DFT results

We ran optB88-vdW//r²SCAN+rVV10 on the reaction GaCl3 → GaCl2* + Cl* at a full inhibitor layer of butanethiol (bound by BuSH → C4H9S* + ½ H2; 5.9 per nm²) on Mo(110) (clean surface) (lateral cell area: 1.54 nm²) (remark: not checked against measurements; other bonds change too; the inhibitors move aside, over an unknown barrier) and found that its reaction energy with the products still adsorbed, referenced to the separated reactants is -0.77 eV.
We ran ωB97M-V//r²SCAN+rVV10 on the reaction O-H* + HfCl4 → O-HfCl3* + HCl at a full inhibitor layer of trimethoxy(propyl)silane (bound by Si(nPr)(OMe)3 + H* → SiC5H13O2* + CH4O; 2.8 per nm²), less one molecule per cell, on a-SiO$_{2}$ slab with 4.1 surface OH per nm² (lateral cell area: 1.45 nm²) (remark: not checked against measurements; one patch of a glass that a learned potential made; the separated products may be too high; the slab has a lower form) and found that its overall energy change of reaction from isolated reactants to isolated products is -0.95 eV.
We ran rev-vdW-DF2//r²SCAN+rVV10 on the reaction RuO4 → RuO3* + O* at a full inhibitor layer of trichloro(propyl)silane (bound by Si(nPr)Cl3 → SiC3H7Cl* + 2 Cl*; 1.3 per nm²), less one molecule per cell, on Ru(0001) (clean surface) (lateral cell area: 1.57 nm²) (remark: not checked against measurements; its electronic state is in doubt) and found that its reaction energy with the products still adsorbed, referenced to the separated reactants is -4.75 eV.
We ran optB88-vdW//rev-vdW-DF2 on the dissociation of MoO$_{2}$(HCl)(NH)* into MoO$_{2}$(NH)* and HCl* on Mo/N-terminated β-Mo$_{2}$N(001) (remark: this method puts whole depositions too far uphill) and found that its reaction energy relative to isolated adsorbed species, without coadsorbate interactions is -0.12 eV.
We ran RPBE//rev-vdW-DF2 on the reaction Al(CH3CH(CH2)CH3)* → Al* + CH3CH(CH2)CH3* on Al/Rh-terminated RhAl(110) (remark: this method puts whole depositions too far uphill) and found that its reaction energy relative to isolated adsorbed species, without coadsorbate interactions is 1.30 eV.
We ran r²SCAN+rVV10//rev-vdW-DF2 on F loss from SiF$_{4}$* to give SiF$_{3}$* and F* on Si-terminated C49-TiSi$_{2}$(021) (a axis shortest, b axis longest) (remark: not checked against measurements) and found that its reaction energy relative to isolated adsorbed species, without coadsorbate interactions is -0.52 eV.
We ran r²SCAN+rVV10//rev-vdW-DF2 on the elementary step SiHCl$_{3}$* + * → SiCl$_{3}$* + H* on W(110) (remark: not checked against measurements) and found that its reaction energy relative to isolated adsorbed species, without coadsorbate interactions is -2.35 eV.
We ran optB88-vdW//rev-vdW-DF2 on the reaction SiH3OC(CH3)(CHC(CH3)(O))* → acac* + SiH3* on Cu(111) (acac: acetylacetonate) (remark: not checked against measurements; a lower, chelated state may have been missed) and found that its reaction energy relative to isolated adsorbed species, without coadsorbate interactions is 0.00 eV.